| Formula | System | Theory | Remark | Binding energy of occupied level 12 (counted from the highest, with levels of like energy grouped) [eV] | Binding energy of occupied level 13 (counted from the highest, with levels of like energy grouped) [eV] |
|---|---|---|---|---|---|
| gaseous GeCp2 | name: bis(cyclopentadienyl)germanium | G0W0@ωB97X-D3(BJ)//ωB97X-D3(BJ) | not checked against measurements | 22.2 | 26.7 |